spin-polarized r2SCAN+rVV10 on geometries relaxed without spin run on short-circuited metal-insulator-metal stack (metal: Pt(111), insulator: wurtzite Al0.67Sc0.33N(0001)), 8 cation planes thick, ordered alloy with zigzag chains of the rarer cation, fcc Pt strained to fit the film, abrupt single-domain model, with 1/3 N added for each outermost cation at its top interface (remark: not checked against measurements) finished: energy difference between the two polarisation directions (upward minus downward) = -0.37 J/m2
PBEsol with a finer k-mesh on r2SCAN+rVV10 geometries run on Ru/o-Hf0.5Zr0.5O2/Ru stack in short circuit ((111)-oriented Pca2_1 film, (0001)-oriented metal), 6 cation planes thick, ordered alloy, hcp Ru strained to fit the film, abrupt single-domain model, polarization counted from cubic fluorite, with 1 O added for each outermost cation at its top interface (remark: not checked against measurements) finished: energy difference between the two polarisation directions (upward minus downward) = -0.48 J/m2
RPBE on r2SCAN+rVV10 geometries run on a shorted capacitor of tetragonal (P4mm) PbTiO3 (001) between SrO-ended SrRuO3(001) electrodes, 17 cation planes thick, ending in TiO2, cubic perovskite SrRuO3 strained to fit the film, abrupt single-domain model, with Zr in place of all the outermost cations at its top interface (remark: not checked against measurements) finished: energy difference between the two polarisation directions (upward minus downward) = 0.39 J/m2
PBEsol with a finer k-mesh on r2SCAN+rVV10 geometries run on a shorted capacitor of tetragonal (P4mm) PbTiO3 (001) between Pt(001) electrodes, 17 cation planes thick, ending in TiO2, fcc Pt strained to fit the film, abrupt single-domain model, with Zr in place of all the outermost cations at its top interface (remark: not checked against measurements) finished: energy difference between the two polarisation directions (upward minus downward) = -1.00 J/m2
spin-polarized r2SCAN+rVV10 on geometries relaxed without spin run on a shorted capacitor of polar (Pca21) Hf0.5Zr0.5O2 (001) between Mo(110) electrodes, 8 cation planes thick, ordered alloy, bcc Mo strained to fit the film, abrupt single-domain model, polarization counted from cubic fluorite, with W in place of all the outermost cations and 1 O added for each outermost cation at its top interface (remark: not checked against measurements) finished: energy difference between the two polarisation directions (upward minus downward) = -0.50 J/m2
r2SCAN+rVV10 run on a shorted capacitor of tetragonal (P4mm) BaTiO3 (001) between TiC(001) electrodes, 16 cation planes thick, ending in TiO2 below and BaO above, rock-salt TiC strained to fit the film, abrupt single-domain model (remark: not checked against measurements; the electrode is strained by up to 8.2%) finished: energy difference between the two polarisation directions (upward minus downward) = 0.50 J/m2